DFT results

[SG4] Rb2SrSn2Te4 (C2/m, No. 12) (remark: doubtful): directionally averaged hole effective mass (harmonic mean) = 0.549 m0
[r²SCAN] Cd6S5Te (R3), +1% uniaxial strain along [1-100]: directionally averaged hole effective mass (harmonic mean) = 0.420 m0, E(ε) − E(0) = 0.327 meV/atom, tension-positive uniaxial stress = 0.457 GPa
[GGA-PBEsol] LiAcFeH6 (P3m1, No. 156), -1% uniaxial strain along [0001] (remark: doubtful): directionally averaged hole effective mass (harmonic mean) = 6.180 m0
[DFT-LDA] C26H10F2N4S2 (P-1), at 3 GPa: directionally averaged hole effective mass (harmonic mean) = 1.567 m0